{"compound": "orthorhombic Cs₂ZnSi", "space_group": "Cmcm", "method": "AM05", "V/N [Å3/atom]": 37.3}
{"compound": "trigonal NaAg₃Li₂Sb₂", "space_group": "P3m1", "method": "r2SCAN meta-GGA", "V/N [Å3/atom]": 21.1}